- gas-phase reaction SiH3(NEt2) + HF → SiH2F(NEt2) + H2: transition-state theory on PBE0-D3(BJ) (remark: not checked against measurements; the barrier from the reactants' complex may be much higher) log10 of the rate per molecule in s⁻¹ under 100 Pa of the co-reactant (200 °C) -8.0, log10 of the rate per molecule in s⁻¹ under 100 Pa of the co-reactant (300 °C) -6.2, log10 of the rate per molecule in s⁻¹ under 100 Pa of the co-reactant (400 °C) -4.9
- the gas-phase reaction MoOBr4 + H2 → Mo(O)HBr3 + HBr: transition-state theory on ωB97M-V//PBE0-D3(BJ) (remark: not checked against measurements) log10 of the rate per molecule in s⁻¹ under 100 Pa of the co-reactant (200 °C) -8.8, log10 of the rate per molecule in s⁻¹ under 100 Pa of the co-reactant (300 °C) -6.6, log10 of the rate per molecule in s⁻¹ under 100 Pa of the co-reactant (400 °C) -5.0
- gas-phase reaction WOBr4 + NH3 → WOBr3(NH2) + HBr: transition-state theory on ωB97M-V (remark: not checked against measurements; the program warned about an electronic state; the barrier from the reactants' complex may be much higher) log10 of the rate per molecule in s⁻¹ under 100 Pa of the co-reactant (200 °C) -4.5, log10 of the rate per molecule in s⁻¹ under 100 Pa of the co-reactant (300 °C) -3.3, log10 of the rate per molecule in s⁻¹ under 100 Pa of the co-reactant (400 °C) -2.4
- gas-phase reaction CrCp2 + H2O → CrCp(OH) + CpH: transition-state theory on ωB97M(2)//PBE0-D3(BJ) (remark: not checked against measurements; a ground state's spin is unsure; the products need a change of spin; the barrier from the reactants' complex may be much higher) log10 of the rate per molecule in s⁻¹ under 100 Pa of the co-reactant (200 °C) -14.8, log10 of the rate per molecule in s⁻¹ under 100 Pa of the co-reactant (300 °C) -11.7, log10 of the rate per molecule in s⁻¹ under 100 Pa of the co-reactant (400 °C) -9.6
- gas-phase reaction WOCl4 + NH3 → WOCl3(NH2) + HCl: transition-state theory on CCSD(T)//PBE0-D3(BJ) (remark: not checked against measurements; the barrier from the reactants' complex may be much higher) log10 of the rate per molecule in s⁻¹ under 100 Pa of the co-reactant (200 °C) -3.6, log10 of the rate per molecule in s⁻¹ under 100 Pa of the co-reactant (300 °C) -2.5, log10 of the rate per molecule in s⁻¹ under 100 Pa of the co-reactant (400 °C) -1.7
- gas-phase reaction Si3H8 + NH3 → SiH2(SiH3)(NH2) + SiH4: transition-state theory on r2SCAN-D4//PBE0-D3(BJ) (remark: not checked against measurements; the barrier from the reactants' complex may be much higher) log10 of the rate per molecule in s⁻¹ under 100 Pa of the co-reactant (200 °C) -13.4, log10 of the rate per molecule in s⁻¹ under 100 Pa of the co-reactant (300 °C) -10.5, log10 of the rate per molecule in s⁻¹ under 100 Pa of the co-reactant (400 °C) -8.5
- gas-phase reaction Te(OiPr)2 + H2O → Te(OH)(OiPr) + iPrOH: transition-state theory on r2SCAN-D4//PBE0-D3(BJ) (remark: not checked against measurements; the barrier from the reactants' complex may be much higher) log10 of the rate per molecule in s⁻¹ under 100 Pa of the co-reactant (200 °C) -3.1, log10 of the rate per molecule in s⁻¹ under 100 Pa of the co-reactant (300 °C) -2.2, log10 of the rate per molecule in s⁻¹ under 100 Pa of the co-reactant (400 °C) -1.5
- gas-phase reaction Si(nPr)(OMe)3 + HF → Si(nPr)F(OMe)2 + MeOH: transition-state theory on ωB97M(2)//PBE0-D3(BJ) (remark: not checked against measurements; the barrier from the reactants' complex may be much higher) log10 of the rate per molecule in s⁻¹ under 100 Pa of the co-reactant (200 °C) -4.2, log10 of the rate per molecule in s⁻¹ under 100 Pa of the co-reactant (300 °C) -3.1, log10 of the rate per molecule in s⁻¹ under 100 Pa of the co-reactant (400 °C) -2.3
- gas-phase reaction MoOCl4 + SiH4 → Mo(O)HCl3 + SiH3Cl: transition-state theory on ωB97M(2)//PBE0-D3(BJ) (remark: not checked against measurements) log10 of the rate per molecule in s⁻¹ under 100 Pa of the co-reactant (200 °C) -5.4, log10 of the rate per molecule in s⁻¹ under 100 Pa of the co-reactant (300 °C) -3.9, log10 of the rate per molecule in s⁻¹ under 100 Pa of the co-reactant (400 °C) -2.9
- gas-phase reaction Te(iPr)2 + H2O → Te(iPr)(OH) + C3H8: transition-state theory on ωB97M(2)//PBE0-D3(BJ) (remark: not checked against measurements; the barrier from the reactants' complex may be much higher) log10 of the rate per molecule in s⁻¹ under 100 Pa of the co-reactant (200 °C) -25.1, log10 of the rate per molecule in s⁻¹ under 100 Pa of the co-reactant (300 °C) -20.2, log10 of the rate per molecule in s⁻¹ under 100 Pa of the co-reactant (400 °C) -16.8
- gas-phase reaction Mo(NEt2)6 + NH3 → Mo(NH2)(NEt2)5 + HNEt2: transition-state theory on r2SCAN-D4//PBE0-D3(BJ) (remark: not checked against measurements; a species has a lower, rearranged form; the barrier from the reactants' complex may be much higher) log10 of the rate per molecule in s⁻¹ under 100 Pa of the co-reactant (200 °C) -30.1, log10 of the rate per molecule in s⁻¹ under 100 Pa of the co-reactant (300 °C) -24.5, log10 of the rate per molecule in s⁻¹ under 100 Pa of the co-reactant (400 °C) -20.6
- gas-phase reaction SiMe3(NMe2) + HF → SiMe2F(NMe2) + CH4: transition-state theory on CCSD(T)//PBE0-D3(BJ) (remark: not checked against measurements; the barrier from the reactants' complex may be much higher) log10 of the rate per molecule in s⁻¹ under 100 Pa of the co-reactant (200 °C) -13.6, log10 of the rate per molecule in s⁻¹ under 100 Pa of the co-reactant (300 °C) -10.9, log10 of the rate per molecule in s⁻¹ under 100 Pa of the co-reactant (400 °C) -9.0
- gas-phase reaction Ir(Me-amd)(chd) + NH3 → Ir(NH2)(chd) + HMe-amd, Me-amd: N,N'-dimethylacetamidinato, chd: 1,3-cyclohexadiene: transition-state theory on r2SCAN-D4//PBE0-D3(BJ) (remark: not checked against measurements; the saddle lies below the separated products; the reactants first form a complex; the barrier from the reactants' complex may be much higher) log10 of the rate per molecule in s⁻¹ under 100 Pa of the co-reactant (200 °C) 0.1, log10 of the rate per molecule in s⁻¹ under 100 Pa of the co-reactant (300 °C) 1.7, log10 of the rate per molecule in s⁻¹ under 100 Pa of the co-reactant (400 °C) 2.8
- gas-phase reaction HfCp(NMe2)3 + H2O → HfCp(NMe2)2(OH) + HNMe2: transition-state theory on r2SCAN-D4//PBE0-D3(BJ) (remark: not checked against measurements; the reactants first form a complex; the barrier from the reactants' complex may be much higher) log10 of the rate per molecule in s⁻¹ under 100 Pa of the co-reactant (200 °C) 2.7, log10 of the rate per molecule in s⁻¹ under 100 Pa of the co-reactant (300 °C) 2.5, log10 of the rate per molecule in s⁻¹ under 100 Pa of the co-reactant (400 °C) 2.4
- gas-phase reaction WO2I2 + NH3 → WO2I(NH2) + HI: transition-state theory on r2SCAN-D4//PBE0-D3(BJ) (remark: not checked against measurements; the barrier from the reactants' complex may be much higher) log10 of the rate per molecule in s⁻¹ under 100 Pa of the co-reactant (200 °C) -3.8, log10 of the rate per molecule in s⁻¹ under 100 Pa of the co-reactant (300 °C) -2.7, log10 of the rate per molecule in s⁻¹ under 100 Pa of the co-reactant (400 °C) -1.9
- gas-phase reaction AlH3 + NH3 → AlH2(NH2) + H2: transition-state theory on ωB97M(2)//PBE0-D3(BJ) (remark: not checked against measurements; the barrier from the reactants' complex may be much higher) log10 of the rate per molecule in s⁻¹ under 100 Pa of the co-reactant (200 °C) 2.2, log10 of the rate per molecule in s⁻¹ under 100 Pa of the co-reactant (300 °C) 2.4, log10 of the rate per molecule in s⁻¹ under 100 Pa of the co-reactant (400 °C) 2.6